Simulation summary

## amorphous SiO$_{2}$ with 4.1 OH/nm², reaction OH* + BuPO3H2 → O2P(OH)Bu* + H2O (BuPO3H2 = butylphosphonic acid), 1.45 nm² cell
r2SCAN+rVV10 results
remark: one patch of a glass that a learned potential made; the slab has a lower form
d$_{TS}$(H–O) of the bond formed in the reaction: 1.00 angstrom
d$_{TS}$(Si–O) of the bond formed in the reaction: 1.71 angstrom
O–H separation at the saddle point for the bond that breaks: 1.57 angstrom
Si–O separation at the saddle point for the bond that breaks: 2.00 angstrom
lower bound on the imaginary frequency along the reaction coordinate at the transition state: 81 cm-1
zero-point energy correction to the transition-state energy relative to the separated reactants: 0.10 eV